Simulation summary

compound; symmetry; functional; result
Ag₂AuPd₉; P3̄m1, no. 164; HSE06 hybrid DFT; "mean density of states in a window of roughly ±0.4 eV centred on E_F 0.699 states/eV per atom; maximum zone-centre vibrational frequency of the computational cell 206.6 cm^-1; mixing energy relative to Pd₃Ag and Pd₃Au in the Pm3̄m structure -3.387 meV per atom"
ClF₅FrPt; Cm, no. 8; optB88-vdW; mean density of states in a window of roughly ±0.4 eV centred on E_F 0.923 states/eV per atom
NbV2Mo; C2; SOGGA; "mean density of states in a window of roughly ±0.4 eV centred on E_F 1.183 states/eV per atom; mixing energy relative to V₃Mo and Nb₃Mo in the Immm structure 44.77 meV per atom"
Co₂NbNi₂Rh; Imm2, no. 44; MS1; "mean density of states in a window of roughly ±0.4 eV centred on E_F 0.784 states/eV per atom; DOS spin polarization near E_F -35.02 %; highest spin magnetic moment among all atomic sites 1.726 Bohr magnetons"
BaNiOS; Cmcm, no. 63; AM05; mean density of states in a window of roughly ±0.4 eV centred on E_F 0.730 states/eV per atom
C₂NY₂Zr; C2/m, no. 12; DFT (PBEsol); "mean density of states in a window of roughly ±0.4 eV centred on E_F 0.403 states/eV per atom; isotropic shear modulus μ (Hill approximation) 107.9 GPa; VRH-averaged elastic modulus E 267.9 GPa; maximum zone-centre vibrational frequency of the computational cell 577.1 cm^-1; mixing energy relative to Y₂ZrN₃ and Y₂ZrC₃ in the P3̄m1 structure 1.092 meV per atom; ν (Hill average) 0.241"
AgAuIn₂Zr₈; C2/m, no. 12; HSE06 hybrid DFT; "mean density of states in a window of roughly ±0.4 eV centred on E_F 0.642 states/eV per atom; maximum zone-centre vibrational frequency of the computational cell 220.7 cm^-1; mixing energy relative to Zr₄AgIn and Zr₄AuIn in the Cmmm structure 0.539 meV per atom"
AlCa₃O; Pm3̄m, no. 221; SG4; mean density of states in a window of roughly ±0.4 eV centred on E_F 0.555 states/eV per atom